First-principles data

* diamond cubic elemental silicon, Al_Si–Al_Si complex, spin magnetic moments of 1 and 0 μB in charge states -1 and -2, respectively: HISS (remark: the pair isn't bound at some charges; such values missed their lab check) full width at half maximum of the emission band at 0 K for hole capture at charge -2 0.19 eV